Calculated properties

Q: What does PBEsol+SOC give for MgFeSn [P4/nmm, #129] (ferromagnetic alignment)?
A: The largest spin moment on one atom is 2.265 μB and the largest orbital moment on one atom, in size is 0.100 μB.

Q: What does DFT (PBEsol) give for ScPt₂Cd [Fm-3m, #225]?
A: The volume is 17.0 Å³/atom.

Task: estimate the revPBE0 result for C₆H₁₈BGaO [P2₁/c, #14] (pressure: 2 GPa).
Answer: calculated smallest direct gap 8.075 eV

Q: What does r2SCAN meta-GGA give for Ba4Zn6TlInSn8 [I-42m] (remark: doubtful)?
A: The density of states within about 0.4 eV of the Fermi level is 0.227 states/eV per atom.